Simulation summary

Al4C2MnRe3Y2 (Fmmm) was studied in MACE-MPA-0 (machine-learned potential), where its bulk modulus B equals 171 GPa.
Within MS2, L12 CrPt3 (Pm-3m) (remark: doubtful) is found to have an average electron speed at the Fermi level of 3.104 10⁵ m/s.
ordered Co2NiAl0.5In2.5 (I4/mmm) was studied in DFT-PBEsol, where its density of electronic states g(E) within roughly 0.4 eV on either side of the Fermi level equals 0.677 states/eV per atom, its polycrystalline shear modulus in the Voigt-Reuss-Hill approximation equals 59.70 GPa, its Hill Young's modulus EH equals 158.6 GPa, its highest Γ-point phonon frequency of the simulation cell equals 285.0 cm-1, its ν (Hill average) equals 0.328 and its speed of sound (longitudinal, polycrystalline) equals 5.000 km/s.
BaSr3O8 (Imm2) was studied in DFT-r2SCAN, where its ⟨ε∞⟩ equals 2.717 and its n∞ (orientational average) equals 1.648.